formula & symmetry & functional & result \\
\hline
Gd2MgO2Se2 & P42/nmc, tetragonal & DFT-r2SCAN & quadrupole coupling size (Mg) 3.14 MHz; highest NQR line (Mg) 0.941 MHz; field gradient Vzz (O) 0.89 ×10²¹ V/m²; field gradient's asymmetry (O) 0.11; quadrupole coupling size (O) 0.551 MHz; highest NQR line (O) 0.165 MHz \\
CsXeF7 & P213, cubic & DFT-r2SCAN & quadrupole coupling size (Xe) 8.94 MHz; highest NQR line (Xe) 4.47 MHz \\
YRh2Zn & P4/mmm, tetragonal & DFT-r2SCAN & quadrupole coupling size (Zn) 3.69 MHz; highest NQR line (Zn) 1.11 MHz \\
NiCu5Zn2 & Pbam, orthorhombic & DFT-r2SCAN & quadrupole coupling size (Zn) 2.43 MHz; highest NQR line (Zn) 0.700 MHz \\
NbCoZn & P-62m & DFT-r2SCAN & quadrupole coupling size (Zn) 5.43 MHz; highest NQR line (Zn) 1.52 MHz \\
BaCaTaN3 & Cmcm, orthorhombic & DFT-r2SCAN & quadrupole coupling size (Ca) 1.95 MHz; highest NQR line (Ca) 0.373 MHz; field gradient Vzz (Ta) 16.9 ×10²¹ V/m²; field gradient's asymmetry (Ta) 0.11; quadrupole coupling size (Ta) 1297 MHz; highest NQR line (Ta) 278 MHz \\
SrIrPdGa2 & P4/nmm, tetragonal & DFT-r2SCAN & quadrupole coupling size (Pd) 60.3 MHz; highest NQR line (Pd) 18.1 MHz \\
NaBeBO3 & P-1, triclinic & DFT-r2SCAN & quadrupole coupling size (Be) 0.311 MHz; highest NQR line (Be) 0.179 MHz; field gradient Vzz (B) 2.82 ×10²¹ V/m²; field gradient's asymmetry (B) 0.21; quadrupole coupling size (B) 2.77 MHz; highest NQR line (B) 1.40 MHz \\